First-principles data

- α-cristobalite SiO2(101) with single silanols (one OH per surface Si) at 4.9 per nm², reaction O-SiMe3* + Zr(NMe2)4 → O-Zr(NMe2)3* + SiMe3(NMe2) (inhibitor's displacement; following O-H* + SiMe3(NMe2) → O-SiMe3* + HNMe2; the grafted Si is bonded to one O of the surface), 1.63 nm² cell: ωB97M-V//r2SCAN+rVV10 (remark: not checked against measurements; a barrierless path may exist; the saddle may be that of another motion) activation energy from the adsorbed state 1.76 eV, E_TS relative to separated reactants 0.73 eV